{"formula": "methylated a-SiO2 (SiOCH model) with 2.8 Si-CH3 and 1.4 OH per nm²", "case": "reaction [CH3O3S]* + Ru(EtCp)2 → EtCp* + [CH3O3S]Ru(EtCp) (Ru(EtCp)2 = bis(ethylcyclopentadienyl)ruthenium) at a full inhibitor layer of methanesulfonic acid (bound by MeSO3H + OH* → CH3SO3* + H2O; 0.7 per nm²), 1.45 nm² cell, gas at 10 Pa", "xc": "transition-state theory on ωB97M-V//r2SCAN+rVV10", "remark": "not checked against measurements; a higher saddle may lie on the way; from a constrained structure, not a true saddle; one patch of a glass that a learned potential made; the slab may have a lower form; with estimated vibrations", "base-10 logarithm of the unimolecular rate constant from the adsorbed state in s⁻¹ at 250 °C": -26.0}
{"formula": "bare W(110)", "case": "reaction [C4H7O]* + Hf(OtBu)4 → OtBu* + [C4H7O]Hf(OtBu)3* (Hf(OtBu)4 = tetrakis(tert-butoxo)hafnium) at a full inhibitor layer of butanal (bound by butanal → C4H7O* + ½ H2; 4.0 per nm²), 1.48 nm² cell, gas at 10 Pa", "xc": "transition-state theory on rev-vdW-DF2//r2SCAN+rVV10", "remark": "not checked against measurements; from a constrained structure, not a true saddle; with estimated vibrations", "base-10 logarithm of the unimolecular rate constant from the adsorbed state in s⁻¹ at 250 °C": -36.5}
{"formula": "clean ruthenium (0001) surface", "case": "reaction [C6H5N]H* + AlEt3 → [C6H5N]AlEt2* + C2H6 (AlEt3 = triethylaluminium) at a full inhibitor layer of aniline (bound by aniline → C6H6N* + ½ H2; 1.9 per nm²), 1.57 nm² cell, gas at 10 Pa", "xc": "transition-state theory on rev-vdW-DF2//r2SCAN+rVV10", "remark": "not checked against measurements; a higher saddle may lie on the way; with estimated vibrations", "base-10 logarithm of the unimolecular rate constant from the adsorbed state in s⁻¹ at 250 °C": 2.9}
{"formula": "TiN(111) terminated by a full O overlayer where the next N plane would sit, with one H per three O", "case": "reaction Ru(tmm)(CO)3 → Ru(tmm)(CO)2* + CO (Ru(tmm)(CO)3 = tricarbonyl(trimethylenemethane)ruthenium) at a full inhibitor layer of trimethoxy(propyl)silane (bound by Si(nPr)(OMe)3 + H* → SiC5H13O2* + CH4O; 1.8 per nm²), less one molecule per cell,, 1.62 nm² cell, gas at 10 Pa", "xc": "transition-state theory on rev-vdW-DF2//r2SCAN+rVV10", "remark": "not checked against measurements; a spectator ligand has slipped on or left its metal; from a constrained structure, not a true saddle; other bonds change too; the top may be a constrained point on the way into the layer; with estimated vibrations", "base-10 logarithm of the unimolecular rate constant from the adsorbed state in s⁻¹ at 250 °C": -7.4}